Computed values

## MgAlF$_5$ (space group C2/c)
r²SCAN+rVV10 results
density: 3.16 g/cm³
energy above competing phases: 49 meV/atom
cohesive energy: 5.27 eV/atom

## chalcopyrite CdGeAs$_2$ (space group I-42d)
r²SCAN+D4 results
volume: 25 Å³/atom

## V$_4$Be$_2$C$_5$ (space group P-3m1)
r2SCAN results
formation energy: -0.5 eV/atom

## RhPt$_3$Al$_3$Si (space group R3)
PBEsol results
phonon-limited resistivity at 300 K: 35 μΩ cm

## NaPb6S7 (space group R-3)
r2SCAN results
net magnetic moment: 0.0 μB/atom

## LiF (space group Fm-3m)
r2SCAN results
electronic permittivity: 1.99
lowest optical vibration at Γ: 319 cm⁻¹
highest vibration at Γ, with the longitudinal shift: 659 cm⁻¹
measured: electronic permittivity 1.9 (from n squared)

## AlVO$_4$ (space group C2/m)
r2SCAN results
volume: 11 Å³/atom

## ZrCl$_4$ (space group Cmmm)
r²SCAN+rVV10 results
net magnetic moment: 0.0 μB/atom

## Li2IrAs (space group F-43m)
PBE results
net magnetic moment: 0.0 μB/atom

## SrZn$_2$Al$_2$ (space group I4/mmm)
r2SCAN results
share of sunlight that a flat surface absorbs: 38 %
plasmonic quality −ε1/ε2 at 300 nm: 0.90
reflectance at 300 nm: 66 %
transmittance of daylight through a film 10 nm thick: 21 %
contrast of the reflectance between polarisations at 300 nm: 10 points
ratio of the second-greatest to the greatest of the three principal plasma energies: 1

## Li2Pd2Al (space group R-3m)
r²SCAN, from the optical spectrum results
plasma energy of the free electrons: 6.57 eV

## ScAcO$_3$ (space group Imma)
r²SCAN with independent particles and HSE06's gap results
Abbe number: 43.7